Computed values

Compound; Space group; Functional; Result
KLiThTe3; Cmcm; r2SCAN+rVV10; average electron effective mass 0.71 m_e
F2 Na1 O2 U1; #14; r2SCAN+U; "energy above the convex hull 7 meV/atom; mass per unit volume 6.06 g/cm3"
As2 Cu3 K1 Li2; #166; HSE06; computed E_g 0.82 eV
Mg2Ag3Zn; Cmmm; r2SCAN; enthalpy of formation -0.16 eV atom⁻¹
orthorhombic dysprosium manganite; -; r2SCAN+U; "electron DOS effective mass 2.1 m_e; conduction band effective density of states N_c at room temperature 7.6e+19 cm^-3; spacing of the two lowest conduction bands in the spin channel of the CBM 0.43 eV; absolute energy difference between the majority- and minority-spin conduction band edges 1.90 eV; effective hole mass 2.6 m_e; m_dh* 2.7 m_e"
C9H7CrO3; #2; r2SCAN + spin-orbit coupling; "valence-band spin splitting Δ_v 0.00 meV; linear-in-k valence-band spin-splitting parameter 0.00 eV Å; CB spin splitting 0.00 meV; coefficient α of the linear-in-k spin splitting in the conduction band 0.00 eV Å"
CaPt3Ga2; P6/mmm; r2SCAN; "elastic stiffness constant C11 240 GPa; elastic stiffness constant C12 79.6 GPa; elastic stiffness constant C13 103 GPa; elastic stiffness constant C33 305 GPa; elastic stiffness constant C44 64.7 GPa"
ordered ZnSn0.5Si0.5N2; #82; r2SCAN shifted to the HSE06 gap; "direct-transition absorption onset at α = 1 × 10⁴ cm⁻¹ 2.89 eV; computed energy difference ΔE (absorption onset minus band gap) 0.12 eV; direct-transition absorption onset at α = 10 × 10⁴ cm⁻¹ 3.78 eV; α_dir(589 nm) 0.00 per μm; photovoltaic efficiency limit of a 0.5 μm film from direct optical transitions 5.5 %"
Ga2 Mn4 Zn5; #10; r2SCAN; "nearest-neighbour Ga–Ga distance 2.51 Å; nearest-neighbour bond length d(Zn–Ga) 2.55 Å; nearest-neighbour Zn–Zn distance 2.56 Å; nearest-neighbour bond length d(Mn–Ga) 2.63 Å; nearest-neighbour bond length d(Mn–Zn) 2.67 Å"
Cu2(CH4N2S)(CN)2; #4; r2SCAN; "nearest-neighbour bond length d(N–H) 1.01 Å; nearest-neighbour bond length d(C–N) 1.17 Å; nearest-neighbour bond length d(C–S) 1.75 Å; nearest-neighbour bond length d(Cu–C) 1.84 Å"
F11 Np2 Sr1; #72; r2SCAN+U; "mean Bader effective charge Q_B of Sr 1.77 e; mean Bader effective charge Q_B of Np 2.99 e; mean Bader effective charge Q_B of F -0.71 e"
monoclinic Na2Co2TeO6; -; r2SCAN+U; "mean Bader effective charge Q_B of Na 0.88 e; mean Bader effective charge Q_B of Co 1.37 e; mean Bader effective charge Q_B of Te 3.34 e; mean Bader effective charge Q_B of O -1.31 e"